Crystal	System	Functional	Remark	Distance from Tl to its nearest atom [Å]
added Tl atom in a-SiN:H (H content 20 at.%)	defect charge +3, energetically preferred site of each cell, arithmetic mean over cells	r2SCAN	this method missed its lab check; the glass is a bond-switching model; the guest binds to a flaw of the glass in some cells	2.72